Calculated properties

formula & space group & theory & remark & enthalpy of formation [eV atom⁻¹] \\
\hline
C$_{11}$H$_{24}$Cl$_{6}$Ga$_{2}$Te$_{2}$ & P$\bar{1}$ & PET-MAD-S 1.6 (machine-learned potential) & doubtful: it includes the strain energy of another functional's geometry & -0.36 \\